DFT results

Al$_2$Co$_4$FeNb [P4/mmm]; r²SCAN; largest local moment 3.08 Bohr magnetons; net magnetization 0.00 T; unsigned degree of spin polarisation at E$_F$ 0.0 %; energy of the lowest non-ferromagnetic order relative to the ferromagnetic state -7 meV per magnetic atom